Computed values

## ZrSiO4 in I41/amd, interstitial Ge, in the lowest form on its migration path
HSE results
remark: a rival form or path lies close; not checked against measurements
lowest principal value of the elastic dipole (positive if it expands the crystal) (charge 0): 13.1 eV
middle principal value of the elastic dipole (positive if it expands the crystal) (charge 0): 20.7 eV
highest principal value of the elastic dipole (positive if it expands the crystal) (charge 0): 26.7 eV

## diamond cubic Si in Fd-3m, Se on Si's site next to Te on Si's site, in its lowest form at each charge
HSE results
lowest principal value of the elastic dipole (positive if it expands the crystal) (charge +2, Fermi level at the valence band top): 7.5 eV
middle principal value of the elastic dipole (positive if it expands the crystal) (charge +2, Fermi level at the valence band top): 7.5 eV
highest principal value of the elastic dipole (positive if it expands the crystal) (charge +2, Fermi level at the valence band top): 18.3 eV

## ZnSe, Se-site vacancy adjacent to a Se-site vacancy, in its lowest form at each charge
r²SCAN results
remark: not checked against measurements
lowest principal value of the elastic dipole (positive if it expands the crystal) (charge 0): -12.7 eV
middle principal value of the elastic dipole (positive if it expands the crystal) (charge 0): -9.6 eV
highest principal value of the elastic dipole (positive if it expands the crystal) (charge 0): -5.9 eV

## cubic Sc2O3, Al at the Sc position adjacent to Zr at the Sc position, in its lowest form at each charge
HSE results
remark: the supercell may bias an open shell's anisotropy; not checked against measurements
lowest principal value of the elastic dipole (positive if it expands the crystal) (charge 0): -7.1 eV
middle principal value of the elastic dipole (positive if it expands the crystal) (charge 0): -5.9 eV
highest principal value of the elastic dipole (positive if it expands the crystal) (charge 0): -5.0 eV

## GaAs, Ga-on-As antisite defect adjacent to an interstitial Li atom, in its lowest form at each charge
DD-r2SCAN results
lowest principal value of the elastic dipole (positive if it expands the crystal) (charge 0): 1.0 eV
middle principal value of the elastic dipole (positive if it expands the crystal) (charge 0): 6.6 eV
highest principal value of the elastic dipole (positive if it expands the crystal) (charge 0): 8.0 eV

## θ-Al2O3 in C2/m, F at the O position adjacent to Hf at the Al position, in its lowest form at each charge
DD-r2SCAN results
remark: the supercell may bias an open shell's anisotropy; not checked against measurements
lowest principal value of the elastic dipole (positive if it expands the crystal) (charge -1, Fermi level at the valence band top): 16.9 eV
middle principal value of the elastic dipole (positive if it expands the crystal) (charge -1, Fermi level at the valence band top): 22.0 eV
highest principal value of the elastic dipole (positive if it expands the crystal) (charge -1, Fermi level at the valence band top): 23.0 eV

## cubic Y2O3 in Ia-3, Ca on Y's site next to Ge on Y's site, in its lowest form at each charge
DD-r2SCAN results
remark: the supercell may bias an open shell's anisotropy; not checked against measurements
lowest principal value of the elastic dipole (positive if it expands the crystal) (charge +2, Fermi level at the valence band top): -4.5 eV
middle principal value of the elastic dipole (positive if it expands the crystal) (charge +2, Fermi level at the valence band top): -3.3 eV
highest principal value of the elastic dipole (positive if it expands the crystal) (charge +2, Fermi level at the valence band top): -0.9 eV

## monoclinic HfO2 in P21/c, Ba on Hf's site next to interstitial F, in its lowest form at each charge
DD-r2SCAN results
remark: not checked against measurements
lowest principal value of the elastic dipole (positive if it expands the crystal) (charge -1, Fermi level at the valence band top): 15.5 eV
middle principal value of the elastic dipole (positive if it expands the crystal) (charge -1, Fermi level at the valence band top): 29.1 eV
highest principal value of the elastic dipole (positive if it expands the crystal) (charge -1, Fermi level at the valence band top): 41.6 eV

## monoclinic ZrO2 in P21/c, Ca on Zr's site next to Cl on O's site, in its lowest form at each charge
r²SCAN results
remark: the supercell may bias an open shell's anisotropy; unreliable, as a carrier is only weakly bound; not checked against measurements
lowest principal value of the elastic dipole (positive if it expands the crystal) (charge -2, Fermi level at the valence band top): 6.6 eV
middle principal value of the elastic dipole (positive if it expands the crystal) (charge -2, Fermi level at the valence band top): 19.7 eV
highest principal value of the elastic dipole (positive if it expands the crystal) (charge -2, Fermi level at the valence band top): 30.0 eV

## alpha-quartz SiO2, Ga at the Si position adjacent to an interstitial Li atom, in its lowest form at each charge
DD-r2SCAN results
remark: not checked against measurements
lowest principal value of the elastic dipole (positive if it expands the crystal) (charge 0): 1.6 eV
middle principal value of the elastic dipole (positive if it expands the crystal) (charge 0): 2.0 eV
highest principal value of the elastic dipole (positive if it expands the crystal) (charge 0): 6.7 eV

## rutile GeO2 in P42/mnm, interstitial Ag, in the lowest form on its migration path
GGA-PBEsol results
remark: the supercell may bias an open shell's anisotropy; not checked against measurements
lowest principal value of the elastic dipole (positive if it expands the crystal) (charge +2, Fermi level at the valence band top): 17.3 eV
middle principal value of the elastic dipole (positive if it expands the crystal) (charge +2, Fermi level at the valence band top): 29.7 eV
highest principal value of the elastic dipole (positive if it expands the crystal) (charge +2, Fermi level at the valence band top): 40.7 eV

## HfSiO4 in I41/amd, Al at the Si position adjacent to P at the Si position, in its lowest form at each charge
HSEsol results
remark: not checked against measurements
lowest principal value of the elastic dipole (positive if it expands the crystal) (charge 0): 3.4 eV
middle principal value of the elastic dipole (positive if it expands the crystal) (charge 0): 3.5 eV
highest principal value of the elastic dipole (positive if it expands the crystal) (charge 0): 6.1 eV

## MgO, Li at the Mg position adjacent to Ti at the Mg position, in its lowest form at each charge
HSE results
remark: the supercell may bias an open shell's anisotropy; not checked against measurements
lowest principal value of the elastic dipole (positive if it expands the crystal) (charge -1, Fermi level at the valence band top): 3.1 eV
middle principal value of the elastic dipole (positive if it expands the crystal) (charge -1, Fermi level at the valence band top): 3.5 eV
highest principal value of the elastic dipole (positive if it expands the crystal) (charge -1, Fermi level at the valence band top): 5.5 eV

## AlN, C at the N position adjacent to Y at the Al position, in its lowest form at each charge
DD-r2SCAN results
remark: not checked against measurements
lowest principal value of the elastic dipole (positive if it expands the crystal) (charge 0): 14.0 eV
middle principal value of the elastic dipole (positive if it expands the crystal) (charge 0): 25.8 eV
highest principal value of the elastic dipole (positive if it expands the crystal) (charge 0): 25.8 eV

## alpha-CaF2, interstitial Mg atom, in the lowest form on its migration path
HSE results
remark: a rival form or path lies close; not checked against measurements
lowest principal value of the elastic dipole (positive if it expands the crystal) (charge +2, Fermi level at the valence band top): 9.0 eV
middle principal value of the elastic dipole (positive if it expands the crystal) (charge +2, Fermi level at the valence band top): 9.0 eV
highest principal value of the elastic dipole (positive if it expands the crystal) (charge +2, Fermi level at the valence band top): 11.4 eV

## 4H-SiC, C-on-Si antisite defect adjacent to a Si-on-C antisite defect, in its lowest form at each charge
DD-r2SCAN results
remark: not checked against measurements
lowest principal value of the elastic dipole (positive if it expands the crystal) (charge 0): 6.5 eV
middle principal value of the elastic dipole (positive if it expands the crystal) (charge 0): 7.0 eV
highest principal value of the elastic dipole (positive if it expands the crystal) (charge 0): 7.6 eV

## ordered Hf0.5Zr0.5O2 in Pc, F at the O position adjacent to La at the Hf position, an ordered alloy, in its lowest form at each charge
HSE results
remark: not checked against measurements
lowest principal value of the elastic dipole (positive if it expands the crystal) (charge -2, Fermi level at the valence band top): 16.5 eV
middle principal value of the elastic dipole (positive if it expands the crystal) (charge -2, Fermi level at the valence band top): 25.2 eV
highest principal value of the elastic dipole (positive if it expands the crystal) (charge -2, Fermi level at the valence band top): 33.8 eV

## GaN, Be at the Ga position adjacent to a N-site vacancy, in its lowest form at each charge
DD-r2SCAN results
remark: not checked against measurements
lowest principal value of the elastic dipole (positive if it expands the crystal) (charge 0): -14.7 eV
middle principal value of the elastic dipole (positive if it expands the crystal) (charge 0): -14.7 eV
highest principal value of the elastic dipole (positive if it expands the crystal) (charge 0): -2.2 eV

## InP, interstitial Ni atom, in the lowest form on its migration path
HSE results
remark: the same calculation in r2SCAN missed its lab check
lowest principal value of the elastic dipole (positive if it expands the crystal) (charge 0): 0.2 eV
middle principal value of the elastic dipole (positive if it expands the crystal) (charge 0): 0.2 eV
highest principal value of the elastic dipole (positive if it expands the crystal) (charge 0): 4.1 eV

## CdTe, Cd-site vacancy adjacent to an interstitial H atom, in its lowest form at each charge
r²SCAN results
remark: not checked against measurements
lowest principal value of the elastic dipole (positive if it expands the crystal) (charge -1, Fermi level at the valence band top): -5.5 eV
middle principal value of the elastic dipole (positive if it expands the crystal) (charge -1, Fermi level at the valence band top): -4.3 eV
highest principal value of the elastic dipole (positive if it expands the crystal) (charge -1, Fermi level at the valence band top): -4.3 eV

## W, substitutional Ga adjacent to a W vacancy, in the lowest form on its migration path
RPBE results
remark: the same calculation in PBEsol missed its lab check
lowest principal value of the elastic dipole (positive if it expands the crystal): -14.0 eV
middle principal value of the elastic dipole (positive if it expands the crystal): -10.1 eV
highest principal value of the elastic dipole (positive if it expands the crystal): -10.1 eV

## C in Fd-3m, substitutional Sn adjacent to interstitial C, in its lowest form at each charge
HSE results
remark: depends on the cell's size
lowest principal value of the elastic dipole (positive if it expands the crystal) (charge -1, Fermi level at the valence band top): 54.4 eV
middle principal value of the elastic dipole (positive if it expands the crystal) (charge -1, Fermi level at the valence band top): 66.5 eV
highest principal value of the elastic dipole (positive if it expands the crystal) (charge -1, Fermi level at the valence band top): 115.8 eV

## rhombohedral LaAlO3 in R-3c, Ca on La's site next to Ca on La's site, in its lowest form at each charge
HSEsol results
remark: rough, as the host's stress is far from linear; the supercell may bias an open shell's anisotropy; not checked against measurements
lowest principal value of the elastic dipole (positive if it expands the crystal) (charge -1, Fermi level at the valence band top): -11.6 eV
middle principal value of the elastic dipole (positive if it expands the crystal) (charge -1, Fermi level at the valence band top): -2.9 eV
highest principal value of the elastic dipole (positive if it expands the crystal) (charge -1, Fermi level at the valence band top): 0.3 eV

## β-Ga2O3, Ca at the Ga position adjacent to Zr at the Ga position, in its lowest form at each charge
HSE results
remark: the supercell may bias an open shell's anisotropy; not checked against measurements
lowest principal value of the elastic dipole (positive if it expands the crystal) (charge +1, Fermi level at the valence band top): 20.6 eV
middle principal value of the elastic dipole (positive if it expands the crystal) (charge +1, Fermi level at the valence band top): 25.6 eV
highest principal value of the elastic dipole (positive if it expands the crystal) (charge +1, Fermi level at the valence band top): 28.7 eV

## c-BN, Be at the B position adjacent to an interstitial H atom, in its lowest form at each charge
r²SCAN results
remark: the pair may not be bound; not checked against measurements
lowest principal value of the elastic dipole (positive if it expands the crystal) (charge -2, Fermi level at the valence band top): 15.2 eV
middle principal value of the elastic dipole (positive if it expands the crystal) (charge -2, Fermi level at the valence band top): 18.5 eV
highest principal value of the elastic dipole (positive if it expands the crystal) (charge -2, Fermi level at the valence band top): 24.3 eV

## zinc-blende ZnS in F-43m, Ag on Zn's site, in its lowest form at each charge
HSE results
remark: not checked against measurements
lowest principal value of the elastic dipole (positive if it expands the crystal) (charge +1, Fermi level at the valence band top): 1.8 eV
middle principal value of the elastic dipole (positive if it expands the crystal) (charge +1, Fermi level at the valence band top): 2.5 eV
highest principal value of the elastic dipole (positive if it expands the crystal) (charge +1, Fermi level at the valence band top): 7.0 eV

## c-BAs, Si at the As position adjacent to Si at the B position, in its lowest form at each charge
HSE results
remark: not checked against measurements
lowest principal value of the elastic dipole (positive if it expands the crystal) (charge 0): 10.0 eV
middle principal value of the elastic dipole (positive if it expands the crystal) (charge 0): 10.0 eV
highest principal value of the elastic dipole (positive if it expands the crystal) (charge 0): 11.2 eV

## ZnO, Li at the Zn position adjacent to Li at the Zn position, in its lowest form at each charge
HSE results
remark: not checked against measurements
lowest principal value of the elastic dipole (positive if it expands the crystal) (charge 0): -1.1 eV
middle principal value of the elastic dipole (positive if it expands the crystal) (charge 0): 2.2 eV
highest principal value of the elastic dipole (positive if it expands the crystal) (charge 0): 5.7 eV